We ran DFT-PBEsol on the (111) α-Sn surface (d_slab = 15.1 Å, hydrogen termination) and found that its slab thickness between the outermost non-H nuclei is 12.11 Å and its minimum interatomic distance excluding H atoms is 2.809 Å. When the (10-10) 4H-SiC surface (d_slab = 5.4 Å, hydrogen termination) is calculated with DFT-r2SCAN, the slab thickness between the outermost non-H nuclei is 4.405 Å and the minimum interatomic distance excluding H atoms is 1.871 Å.